{"compound": "Tb₂Ir₃Si(10-11) surface", "space_group": "P6₃/mmc", "method": "r2SCAN meta-GGA", "work function [eV]": 3.16}
{"compound": "BaPtSi", "space_group": "P213", "system": "(210) surface", "method": "DFT (PBEsol)", "work function [eV]": 3.19}
{"compound": "CsSc₄RuS₄(0001) surface", "space_group": "R-3m", "method": "r2SCAN meta-GGA", "work function [eV]": 2.06}
{"compound": "La2PN", "space_group": "R-3m", "system": "(10-14) surface", "method": "r2SCAN meta-GGA", "work function [eV]": 3.37}
{"compound": "BaAcCu₄(311) surface", "space_group": "C2/m", "method": "r2SCAN meta-GGA", "work function [eV]": 2.75}
{"compound": "alpha-Rh₂As(210) surface", "method": "r2SCAN+rVV10", "work function [eV]": 4.92}
{"compound": "ordered Ta₀.₂₅Nb₀.₇₅N(11-20) surface", "space_group": "P-6m2", "method": "r2SCAN meta-GGA", "work function [eV]": 4.58}
{"compound": "In₃Te₂(01-18) surface", "space_group": "R-3m", "method": "r2SCAN+rVV10", "work function [eV]": 4.35}